Task: estimate the MACE-MPA-0 (machine-learned potential) result for MnCo2NiB4 [Pm, no. 6] (remark: without LO-TO splitting).
Answer: highest zone-center phonon 709 cm-1

Q: What does CHGNet 0.3.0 (machine-learned potential) give for GeSiO4 [Cmmm, no. 65] (remark: without LO-TO splitting)?
A: The highest zone-center phonon is 816 cm-1.

Q: What does SevenNet-l3i5 (machine-learned potential) give for Ba2Fe4S3Se3 [Amm2, no. 38] (remark: without LO-TO splitting)?
A: The highest zone-center phonon is 384 cm-1.

Q: What does DFT (PBE) give for Si3C5 [P-43m] (remark: without LO-TO splitting)?
A: The highest zone-center phonon is 882 cm-1.

Task: estimate the PET-OMat-S (machine-learned potential) result for ScGaAl2N4 [Cm, no. 8] (remark: without LO-TO splitting).
Answer: highest zone-center phonon 696 cm-1

Task: estimate the PET-OMat-S (machine-learned potential) result for LaYTa2S8 [Cm, no. 8] (remark: without LO-TO splitting).
Answer: highest zone-center phonon 437 cm-1

Task: estimate the GFN1-xTB (tight binding) result for omega-phase Ti (at 8 GPa) (remark: without LO-TO splitting).
Answer: highest zone-center phonon 306 cm-1

Q: What does DFT (PBEsol) give for PbGe2SiO8 [P3m1, no. 156] (remark: without LO-TO splitting)?
A: The highest zone-center phonon is 1111 cm-1.

Q: What does MACE-MPA-0 (machine-learned potential) give for Gd3La3Ga2O10 [Fmm2] (remark: without LO-TO splitting)?
A: The highest zone-center phonon is 530 cm-1.

Task: estimate the PET-OMat-S (machine-learned potential) result for CaTiO3 [R3m, no. 160] (remark: without LO-TO splitting).
Answer: highest zone-center phonon 617 cm-1

Q: What does PET-OMAD-S+D3(BJ) (machine-learned potential) give for InAlPSb [Pmm2, no. 25] (uniaxially strained by -3% along [001], zero transverse strain) (remark: without LO-TO splitting)?
A: The highest zone-center phonon is 415 cm-1.

Task: estimate the DFT (PBE) result for rock-salt BaTe (ε_[001] = +2.4%, uniaxial) (remark: without LO-TO splitting).
Answer: highest zone-center phonon 92 cm-1

Task: estimate the DFT (PBEsol) result for HTaO3 [R-3, no. 148] (remark: without LO-TO splitting).
Answer: highest zone-center phonon 1292 cm-1

Task: estimate the EAM (force field) result for CoAg [P-6m2, no. 187] (remark: without LO-TO splitting).
Answer: highest zone-center phonon 237 cm-1

Q: What does DFT (PBEsol) give for In2CrO6 [P-31m, no. 162] (uniaxially strained by +3% along [0001], zero transverse strain) (remark: without LO-TO splitting)?
A: The highest zone-center phonon is 704 cm-1.

Q: What does DFT (PBEsol) give for BaCaNb2O6 [P4/mmm, no. 123] (remark: without LO-TO splitting)?
A: The highest zone-center phonon is 689 cm-1.